crystal & space group & case & measured & theory & remark & result \\
\hline
Rb$_{2}$Li$_{2}$SeS & P2$_{1}$/m, No. 11 & neutral v$_\text{Se}$ center, 24-atom supercell, referenced to the pure elements & - & DFT (r2SCAN) & - & defect formation enthalpy ΔH$_{f}$ 5.1 eV \\
Be$_{5}$Sc & P6/mmm, No. 191 & neutral v$_\text{Be}$ center (6-fold site), 36-atom simulation cell, Sc-rich chemical potentials & - & DFT (r2SCAN) & - & defect formation enthalpy ΔH$_{f}$ 1.4 eV \\
TaW$_{2}$S$_{6}$ & - & nanosheet & - & PET-MAD-S 1.6 (machine-learned potential) & - & E$_{f}$ -1.0 eV atom⁻¹ \\
Ti7NbN8 & C2/m & neutral N vacancy (site 4 of 4), 32-atom cell & - & DFT (PBEsol) & - & mean outward NN displacement Δr around the defect 0.043 angstrom; greatest distance moved by any host atom 0.072 angstrom \\
FeNi$_{5}$O$_{6}$ & C2/m, No. 12 & Cu$_\text{Ni}$ center (site 1 of 3), 1 in every 10 substituted & - & WC & not the ground state; doubtful: it includes the strain energy of another functional's geometry & substitution energy E$_{sub}$ -0.1 eV \\
Ni$_{3}$Al$_{4}$ & C2/m, No. 12 & - & - & DFT (PBEsol) & - & cell parameter a 11.29 angstrom; lattice constant b 3.843 angstrom; length of lattice vector c 4.767 angstrom; calculated density 4.791 g cm⁻³; mean nearest-neighbor separation 2.396 angstrom; conventional-cell β 107.8 ° \\
Al$_{6}$P$_{3}$Sb$_{2}$As & C2, No. 5 & - & - & DFT (PBE) & - & calculated lowest direct band-gap energy E$_{dir}$ 0.867 eV \\
hexagonal Gd$_{2}$O$_{3}$(0001) surface & - & film 5.8 angstroms in thickness & Gd2O3 (Ia-3): electron affinity 2.5 eV & DFT (PBEsol) & - & EA 2.9 eV \\
mixed-valence perovskite CsAuCl$_{3}$ & - & neutral v$_\text{Cl}$ center (site 1 of 2), 30-atom simulation cell & - & DFT (PBEsol) & doubtful & net spin magnetization integrated over the cell 0.104 Bohr magnetons; maximum site-projected spin moment 0.023 Bohr magnetons \\
ε-TaN(10$\bar{1}$0) surface & P$\bar{6}$2m, No. 189 & film 16.5 angstroms in thickness & - & DFT (PBE) & - & near-Fermi-level density of states (DOS, window half-width ≈ 0.2 eV) 0.246 states/eV per atom \\
CuO & P42/mmc & (101) surface, 10.1 Å film & - & r²SCAN+D3(BJ) & - & near-Fermi-level density of states (DOS, window half-width ≈ 0.2 eV) 0.570 states/eV per atom \\
Pb$_{3}$As$_{2}$O$_{8}$ & C2, No. 5 & - & Pb3As2O8 (P21/c): formation enthalpy -1780.2 kJ/mol (298 K) & DFT (PBE) & doubtful: it includes the strain energy of another functional's geometry & E$_{f}$ -1.3 eV atom⁻¹ \\